Simulation summary

Within HISS, Ir at the Zr position (Ir<sub>Zr</sub>) in monoclinic ZrO<sub>2</sub> (total spin moment of 3 μB in the +2 charge state and 2 μB in the +1 charge state) (remark: the spin is unsure; the host also self-traps holes; such barriers missed their lab check, and real ones can be far lower) is found to have a classical capture barrier from the configuration-coordinate curves (hole capture at charge +1) of 0.06 eV and a Marcus capture barrier (hole capture at charge +1) of 0.04 eV.